We ran ωB97M-V//r2SCAN+rVV10 on the reaction O-H* + HfCl4 → O-HfCl3* + HCl (first ligand exchange) on dried amorphous SiO2, with strained, exposed Si and 1.4 free OH per nm² (1.45 nm² cell) (remark: not checked against measurements; one patch of a glass that a learned potential made) and found that its pre-reaction adsorption energy, negative when bound is -1.31 eV, its reaction energy after desorption of the gaseous product, relative to the separated reactants is -0.41 eV, its reaction energy ΔE, separated reactants → adsorbed products (before desorption) is -0.84 eV and its desorption energy of the gaseous product is 0.43 eV.

When the etch step H(g) → H (on the site's own Si), with the surface's Si-Si (the named bond) parted (the first reaction of H• near the Si-Si back bond of (*Si)2SiCl2; once the site has reacted with 1 Cl2) on Si(111) with one Cl on each top Si atom (1.15 nm² cell) is calculated with r2SCAN+rVV10 (remark: not checked against measurements; an adsorbed atom starts beneath the surface; includes the strain of a crowded layer), the binding energy of the reactant on the surface before reaction (negative if bound) is -0.06 eV.